DFT results

transition-state theory on r2SCAN+rVV10 predicts that the reaction Se-Se + H2O → Se-OH + H-Se of one molecule with one Se-Se bond in amorphous As2Se3 (at one 2.36 Å bond picked for a low transition state, with the attacked Se bonded to 1 Se and 1 As, and the leaving Se to 1 Se and 1 As at an angle of 99° to the bond) (remark: not checked against measurements; a learned potential made the glass; a higher saddle may lie on the way; no tunnelling or back reaction) has a log10 of the pre-exponential factor in s⁻¹ at 25 °C, including the zero-point contribution of 13.6, a log10 rate coefficient (s⁻¹, molecule already at the bond, 400 °C) of 1.7, a log₁₀ k_eff (effective rate per bond in s⁻¹, equilibrium with 1 bar gas, 400 °C) of -3.5, a log10 of the pre-exponential factor in s⁻¹ at 400 °C, including the zero-point contribution of 12.3, a log10 rate coefficient (s⁻¹, molecule already at the bond, 900 °C) of 5.8 and a log₁₀ k_eff (effective rate per bond in s⁻¹, equilibrium with 1 bar gas, 900 °C) of 0.3.